Computed values

[r2SCAN+rVV10] Na2Si2Se5 (space group Cmcm), (110) surface: E_vac − E_VBM = 5.44 eV